First-principles data

According to PBE, a neutral zirconium-site vacancy in Zr₃O (R3̄c) (32-atom host supercell, O-rich regime) has a formation energy of 0.9 eV. According to MS2, a neutral tin-site vacancy in cubic barium tin oxide (40-atom cell, μi = μi(pure element)) (remark: doubtful: it includes the strain energy of another functional's geometry) has a formation energy of 11.5 eV. According to r²SCAN+D3(BJ), a neutral thorium antisite on the rhodium site in L12 ThRh₃ (32-atom host supercell, Th-rich regime) (remark: doubtful) has a formation energy of -0.1 eV. According to PBEsol, a neutral Te-on-Pt antisite (next to 3 Pt and 3 Te) in Pt2Te3 (C2/m) (30-atom cell, Pt-rich) (remark: doubtful: it includes the strain energy of another functional's geometry) has a formation energy of 1.9 eV. According to PET-OMat-S (machine-learned potential), neutral hydrogen at an interstitial site in NbMoN₂ (P6̄m2) (36-atom cell, μi = μi(pure element)) has a formation energy of 1.6 eV. At the PBEsol level, a neutral mercury antisite on the germanium site in V₆HgGe (Pm3̄) (32-atom cell, μi = μi(pure element)) shows a formation energy of 1.7 eV. According to MACE-MPA-0 (machine-learned potential), a neutral copper-site vacancy in Mo₂CuAl₅ (P4/mmm) (32-atom cell, μi = μi(pure element)) has a formation energy of 1.4 eV. According to PBE, a neutral silicon-site vacancy (site 3 of 4) in ordered Sn₀.₁₂₅Si₀.₈₇₅ (P4̄m2) (32-atom host supercell, Si-rich regime) has a formation energy of 3.4 eV. According to MACE-MPA-0+D3(BJ) (machine-learned potential), neutral interstitial oxygen in Al₄SiO₈ (C2/m) (26-atom cell, μi = μi(pure element)) has a formation energy of 2.1 eV. According to LDA, a neutral silicon-site vacancy in magnesium metasilicate (R3c) (40-atom cell, μi = μi(pure element)) (remark: doubtful: it includes the strain energy of another functional's geometry) has a formation energy of 14.3 eV. According to RPBE, a neutral antimony-site vacancy (next to 4 In) in ordered In₀.₅Ga₀.₅Sb (P4̄m2) (24-atom cell, μi = μi(pure element)) (remark: doubtful: it includes the strain energy of another functional's geometry) has a formation energy of 1.6 eV. At the PBEsol level, a neutral arsenic-site vacancy in SrAg₄AsSb (R3m) (28-atom cell, μi = μi(pure element)) shows a formation energy of 1.4 eV.